DFT results

An I atom (bonded to Ti; accepting 2 H bonds from O; one of 3 alike) of intact adsorbed TiI4 on a-HfO2 (6.7 OH/nm²) (surface coverage 0.84 nm⁻²) was studied in PBEsol ΔSCF on r2SCAN+rVV10 geometries (remark: its lab check passed, but had no case like this; one small patch, and a learned potential made the glass), where its I 3d5/2 core ionization energy (relative to the vacuum level of the surface with no adsorbate, calibrated using one experimental peak) equals 623.60 eV.